{"compound": "KRhTe2", "space_group": "R3m", "method": "SevenNet-l3i5 (machine-learned potential)", "bulk elastic modulus [GPa]": 40}
{"compound": "monoclinic Cd2HgSeTe2", "space_group": "Cm", "system": "(010) surface plane, slab thickness = 4.5 Å", "method": "DFT (r2SCAN)", "surface energy [J/m^2]": 0.21}
{"compound": "hexagonal Ag2Sn", "space_group": "P-62m", "system": "Zn_Ag (13-fold site), sublattice concentration 1/18", "method": "DFT (r2SCAN)", "substitutional energy [eV]": 0.36}
{"compound": "monoclinic Y6CSe5", "space_group": "C2/m", "method": "PET-OMat-S (machine-learned potential)", "remark": "without LO-TO splitting", "ω_max(Γ) [cm⁻¹]": 378}
{"compound": "ferroelectric orthorhombic hafnium oxide", "system": "Sn_Hf, sublattice concentration 1/8", "method": "DFT-PBEsol", "substitutional energy [eV]": 5.85}
{"compound": "monoclinic Ga4Se3S", "space_group": "Cm", "method": "r2SCAN+D3(BJ)", "bulk elastic modulus [GPa]": 32}
{"compound": "tetragonal IrCuZnGa", "space_group": "I-4m2", "system": "(100) surface plane, slab thickness = 5.7 Å", "method": "HSE12", "remark": "doubtful: it includes the strain energy of another functional's geometry", "surface energy [J/m^2]": 1.55}
{"compound": "monoclinic Zr2TiGeO8", "space_group": "P2", "system": "Sb_Ge, sublattice concentration 1/4", "method": "DFT (LDA)", "remark": "doubtful: the smearing may have much effect on the result", "net spin magnetization integrated over the cell [μ_B]": 0.954, "largest atomic spin magnetic moment [μ_B]": 0.181}
{"compound": "monoclinic Y2IrSi2", "space_group": "C2/m", "system": "Rh_Ir, sublattice concentration 1/6", "method": "hybrid DFT (HSE06)", "remark": "doubtful: it includes the strain energy of another functional's geometry", "substitutional energy [eV]": -0.13}
{"compound": "hexagonal MoNi5", "space_group": "P-62m", "system": "(10-10) surface plane, slab thickness = 11.3 Å", "method": "EAM (force field)", "surface energy [J/m^2]": 1.83}
{"compound": "MgTl2SiTe4", "space_group": "I-42m", "system": "neutral Si vacancy, 32-atom cell", "method": "evGW@r2SCAN", "calculated widest band gap in the vicinity of the Fermi level [eV]": 1.309, "calculated energy of the lowest unoccupied state relative to the highest occupied state [eV]": 1.309}
{"compound": "tetragonal Hf2TaSi2", "space_group": "P4/mbm", "method": "DFT (r2SCAN)", "V/N [Å^3/atom]": 17.1}
{"compound": "cubic MnFeNiGa", "space_group": "F-43m", "system": "Al_Ga, sublattice concentration 1/8", "method": "PBEsol+DMFT", "largest screened d-shell local moment in the paramagnetic phase [μ_B]": 3.221, "maximum instantaneous local moment of a d shell [μ_B]": 3.453}
{"compound": "Ca4Sb2N", "system": "(100)-oriented film, thickness ≈ 10 Å, indices referred to the ordered cell, Sr substituted for the outermost Ca", "method": "DFT-PBEsol", "vacuum work function [eV]": 3.83}
{"compound": "orthorhombic Cd6MgZnS6Se2", "space_group": "Fmm2", "method": "DFT-PBEsol", "hole effective mass (harmonic mean over directions) [mₑ]": 0.315, "mixing energy relative to Cd3ZnS3Se and Cd3MgS3Se in the Pmm2 structure [meV per atom]": -0.740}
{"compound": "tetragonal ScMnFe2C", "space_group": "P4/mmm", "system": "neutral v_C, 40 atoms per supercell", "method": "DFT-PBEsol", "average outward displacement of the defect's nearest neighbors [Å]": -0.108, "largest displacement magnitude among host-lattice atoms [Å]": 0.302}
{"compound": "orthorhombic Cd2Zn3S2Se3", "space_group": "Imm2", "system": "neutral Zn_i, 30 atoms per supercell, pure elements as reference", "method": "DFT (LDA)", "remark": "doubtful: it includes the strain energy of another functional's geometry", "defect formation energy [eV]": 2.03}
{"compound": "Mg3Bi2", "space_group": "R-3c", "system": "(0001) surface, 8.6 Å film", "method": "DFT-PBEsol", "ionization potential [eV]": 4.40}
{"compound": "hexagonal Nb2RhAl3", "space_group": "P6_3/mmc", "system": "(10-10) surface plane, slab thickness = 4.5 Å", "method": "HSE12", "vacuum work function [eV]": 3.76}
{"compound": "tetragonal ZrP2S6", "space_group": "P4_2/m", "system": "Pb_P, sublattice concentration 1/8", "method": "hybrid DFT (HSE06)", "calculated energy of the lowest unoccupied state relative to the highest occupied state [eV]": 1.361, "net spin magnetization integrated over the cell [μ_B]": 1, "largest atomic spin magnetic moment [μ_B]": 0.295}
{"compound": "Sc6Au5Ag", "system": "(010) film, about 7 Å thick ({110} on the underlying cubic axes)", "method": "DFT (r2SCAN)", "vacuum work function [eV]": 3.62}
{"compound": "tetragonal Ba2Pb2HfZr3O12", "space_group": "P-4m2", "method": "hybrid DFT (HSE06)", "remark": "doubtful", "hole effective mass (harmonic mean over directions) [mₑ]": 1.499}
{"compound": "η-Fe5Si3", "system": "Cu_Si, sublattice concentration 1/12", "method": "DFT (LDA)", "remark": "doubtful: it includes the strain energy of another functional's geometry", "substitutional energy [eV]": 2.78}
{"compound": "trigonal VPt3S8", "space_group": "P-3m1", "method": "r2SCAN+rVV10", "N(E) within ~0.4 eV of E_F [states/eV per atom]": 0.262, "near-E_F spin polarization [%]": 68.60, "largest atomic spin magnetic moment [μ_B]": 1.373}